First-principles data

BaSrNBr (space group No. 160) by PW91 → calculated width of the largest electronic gap close to EF 1.710 eV, calculated E_gap (HOMO-LUMO) 1.710 eV
Ge3Si3N8 (space group C2), neutral N vacancy (site 1 of 4), 28-atom cell, from the pure elements by PET-OMat-S (machine-learned potential) → formation energy E_f 2.88 eV
BiSbSn2O7 (space group No. 74) by SevenNet-0 (machine-learned potential) → Debye temperature ΘD from the average sound velocity 412.2 K
InGaPAs (space group P3m1), neutral As vacancy (next to 3 Ga and 1 In), 32-atom cell by GGA-PBEsol (remark: doubtful) → total spin magnetic moment of the cell 0.003 μB, largest single-site spin moment (m_max) 0.000 μB
PdNiSi2 (space group No. 31), (100) surface plane, 8.5 Å thick layer by GGA-PBE → surface formation energy 1.49 J/m2
GaAlP2 (space group R3m), Sn substituting for P (next to 3 Al and 1 Ga), under +4.5% of biaxial strain in the (0001) plane ({111} on the underlying cubic axes), 1 in 14 by GGA-PBEsol → ΔE_sub 2.33 eV
chalcopyrite LiGaTe2, aluminum replacing gallium (Al_Ga), 1 of 10 replaced by GGA-PBEsol → ΔE_sub -0.30 eV
W3MoSe4TeS3 (space group No. 6) by PBE+D3(BJ) (remark: doubtful) → conduction-band effective mass 0.64 m_0